Computed values

With PET-MAD-S 1.6 (machine-learned potential), we obtain for BiAg2LiCl6 in No. 146 a shear modulus (Hill average) of 7.75 GPa, a Young's modulus (Hill average) of 21.47 GPa, an elastic constant C11 of 44.67 GPa, an elastic constant C12 of 28.63 GPa, an elastic constant C13 of 24.89 GPa and an elastic constant C33 of 37.68 GPa.

Calculations on IrSnF6 in No. 148 (lattice fixed to that of PbIrF6) with LDA yield a density of states within about 0.2 eV of the Fermi level of 0.627 states/eV per atom, a spin polarisation near the Fermi level of -0.38 % and a largest spin moment on one atom of 0.070 μB.